Computed values

* SiO2(101) (α-cristobalite, 4.9 single silanols/nm²), band of the C-C stretch of CH3 bonded to C (mixed with the symmetric N-C stretch of CH2 bonded to C and N; rock of CH3 bonded to C; the higher in wavenumber of 2 such; 5 modes per cell) at the reacting site after the step O-H* + Hf(NEt2)4 → O-Hf(NEt2)3* + HNEt2, 1.6 nm² cell: GGA-PBEsol (remark: not checked against measurements; the product may have lower forms) IR intensity per cell with the field normal to the surface 93 km/mol